According to MACE-MPA-0 (machine-learned potential), CdCuS$_{2}$ [R3m, no. 160] has a mean atomic volume of 21.8 Å3/atom.